Na₄Cd₂S₂TeSe [Cm]
functional: DFT (PBEsol)
formation enthalpy: -0.86 eV/atom

Ta₇Pt [I4/mmm], -1.5% uniaxial strain along [100], other dimensions held
functional: DFT (r2SCAN)
remark: without LO-TO splitting
top zone-centre optical mode: 196 cm^-1

InAl₄P₃As₂ [Imm2], -3.6% biaxial strain in the (001) plane
functional: DD-r2SCANH
calculated band gap: 2.14 eV

PbGeSi₂O₈ [Immm]
functional: DFT (PBEsol)
εs: 28.1

SrCaSb₄ [P-1], +1% biaxial strain in the (001) plane, other dimensions held
functional: DFT (PBEsol)
lowest ω_opt(Γ) (< 0 if imaginary): 36.79 cm^-1

Ba₂Sr₂Ti₂Se₅S₃ [P1]
functional: DFT (r2SCAN)
highest Γ-point phonon frequency of the simulation cell: 458.5 cm^-1
E_mix (ref. BaSrTiS₄ and BaSrTiSe₄, both P21/m): -0.242 meV per atom

RbAg₂H₂F [I4/mmm]
functional: optB88-vdW
hole effective mass mh* harmonically averaged over directions: 0.257 m_0

Zr₃S₃SeTe₂ [Cm], -3% biaxial strain in the (001) plane
functional: r2SCAN+D3(BJ)
longest Zr–neighbour distance in the first coordination sphere: 2.931 Å
out-of-plane strain normal to (001): 1.363 %

Sr₂As₂O₂Te₂Se [C2/m]
functional: DD-r2SCANH+SOC
calculated band gap: 1.14 eV

Sr2ScTaO6 [P4/mmm]
functional: DFT (LDA)
average volume per atom: 12.9 Å³ per atom

KNa3Te2 [P-4m2]
functional: HLE16
electron effective mass: 0.36 m_0

Cs₂SnClBr₅ [I4mm]
functional: DFT (r2SCAN)
formation enthalpy: -1.61 eV/atom

Ba₄Mg₂BiAsSb₂ [Pm]
functional: DFT (r2SCAN)
electron effective mass: 0.44 m_0

Te [R-3], at 1 GPa
functional: DFT (r2SCAN)
lowest ω_opt(Γ) (< 0 if imaginary): 64.83 cm^-1

GaAl3P2Bi2 [R3m], +0.75% biaxial strain in the (0001) plane
functional: PBEsol+D3(BJ)
calculated band gap: 0.00 eV

CsNa₂P [R3m]
functional: MS-B86bl
average volume per atom: 36.8 Å³ per atom

SbSeCl [R3m]
functional: r2SCAN+D3(BJ)
formation enthalpy: -0.60 eV/atom

LiYTe₂ [R-3m]
functional: DFT (PBEsol)
average volume per atom: 27.4 Å³ per atom

HgBe₄S₅ [I-4m2], -2% uniaxial strain along [110]
functional: DFT (r2SCAN)
lowest ω_opt(Γ) (< 0 if imaginary): 23.73 cm^-1
ε∞ (isotropic average): 5.686
directionally averaged long-wavelength refractive index: 2.385

Ga₅P₃Se₃ [Pmm2]
functional: HSEsol
calculated band gap: 1.57 eV

InAl₂N₃ [P3m1], +0.75% biaxial strain in the (10-10) plane
functional: hybrid DFT (HSE06)
calculated band gap: 2.05 eV

CaAl₃Au₄ [P4/mmm], on the lattice of CaMg3Au4
functional: DFT (r2SCAN)
avg. NN distance rNN: 2.855 Å
mean first-shell distance at the Al site: 2.976 Å

ZnHfO₃ [R3c]
functional: DFT (PBEsol)
εs: 30.0

Ga₂AlAsBi₂ [P3m1]
functional: TM
density of states N(E) averaged over approximately EF ± 0.2 eV: 0.077 states/eV per atom